{"formula": "Sr₂Ca₄Te₅Se", "sg": "C2/m, No. 12", "xc": "r²SCAN+D3(BJ)", "remark": "doubtful: it includes the strain energy of another functional's geometry", "energy of formation [eV per atom]": -2.03}
{"formula": "scheelite LuNbO₄", "sg": "I4₁/a, No. 88", "xc": "BEEF-vdW", "energy of formation [eV per atom]": -3.21}
{"formula": "Ti₁₀PbSi", "sg": "C2/m, No. 12", "xc": "BEEF-vdW", "remark": "doubtful: it includes the strain energy of another functional's geometry", "energy of formation [eV per atom]": -0.11}
{"formula": "ScInPbBr₆", "sg": "P312, No. 149", "xc": "rSCAN", "remark": "doubtful: it includes the strain energy of another functional's geometry", "energy of formation [eV per atom]": -1.51}
{"formula": "MgBeSi₂As₄", "sg": "I-4, No. 82", "xc": "r2SCAN", "energy of formation [eV per atom]": -0.32}
{"formula": "LiBeAs", "sg": "P63mc", "xc": "PBEsol+D3(BJ)", "energy of formation [eV per atom]": -0.50}
{"formula": "HfNbSi", "sg": "Ima2", "xc": "AM05", "remark": "doubtful: it includes the strain energy of another functional's geometry", "energy of formation [eV per atom]": -0.74}
{"formula": "AlInGa4PAs5", "sg": "Pmm2", "xc": "AM05", "energy of formation [eV per atom]": -0.32}